Computed values

1. monoclinic GeN2S2O8F6 in P21/c: the Bethe-Salpeter equation for an X-ray absorption spectrum (on r²SCAN's bands) Bethe–Salpeter N 1s photoabsorption cross section at the lowest-energy peak 15.48 Mb